At the r²SCAN level, Rb2TeO3 (rubidium tellurite) in C2/m shows a r2SCAN band gap without spin-orbit coupling of 3.96 eV.

At the r²SCAN level, RbKOHCl in P21/m shows a r2SCAN band gap without spin-orbit coupling of 4.43 eV.

According to r²SCAN, KLiRhF5 in C2/c has a r2SCAN band gap without spin-orbit coupling of 1.68 eV.

At the r²SCAN level, CaH6S4O16 in P-1 shows a r2SCAN band gap without spin-orbit coupling of 6.86 eV.

According to r²SCAN, InSbO4 (indium antimonate) in Cmmm has a r2SCAN band gap without spin-orbit coupling of 1.42 eV.

At the r²SCAN level, AsSe2 in C2/m shows a r2SCAN band gap without spin-orbit coupling of 0.76 eV.

According to r²SCAN, InZnLaSe3 in Pnma has a r2SCAN band gap without spin-orbit coupling of 1.32 eV.

According to r²SCAN, NH4NaS in R-3m has a r2SCAN band gap without spin-orbit coupling of 3.50 eV.

At the r²SCAN level, AlK3Sb2 in Ibam shows a r2SCAN band gap without spin-orbit coupling of 1.28 eV.

According to r²SCAN, ScCuNaCl5 in C2/c has a r2SCAN band gap without spin-orbit coupling of 1.69 eV.

According to r²SCAN, NaRbAsH in P3m1 has a r2SCAN band gap without spin-orbit coupling of 1.25 eV.

According to r²SCAN, InRa2O3Cl in P4/nmm has a r2SCAN band gap without spin-orbit coupling of 2.26 eV.

At the r²SCAN level, SnZnKCs in P21/m shows a r2SCAN band gap without spin-orbit coupling of 0.26 eV.

According to r²SCAN, KCs2Cl3 in P-3m1 has a r2SCAN band gap without spin-orbit coupling of 5.60 eV.

According to r²SCAN, zinc-blende aluminum nitride has a r2SCAN band gap without spin-orbit coupling of 3.94 eV. As measured, it has a band gap of 5.34 eV (zincblende).

According to r²SCAN, C4H6N4O in P21/c has a r2SCAN band gap without spin-orbit coupling of 3.82 eV.